Calculated properties

formula	system	method	remark	E_bind (>0 if bound) with respect to 2 separate F_i at 4.1 Å inside a-HfO2, E_F at the a-InGaZn4O7 valence-band maximum [eV]	E_B (bound if positive) relative to 2 separate interstitial F atoms at 4.1 Å in a-HfO2, for E_F = E_midgap(a-InGaZn4O7) [eV]	E_b (positive = bound) vs. 2 isolated interstitial F atoms 4.1 Å into a-HfO2, E_F at the CBM of a-InGaZn4O7 [eV]
O vacancy with 2 added F atoms near the amorphous HfO2/amorphous InGaZn4O7 interface	1.8 Å into the amorphous HfO2 from interface 1	r2SCAN	one site in one model; the defect moves or rebonds away from this site; a lower structure may be missing; not checked against measurements	-2.17	0.10	0.10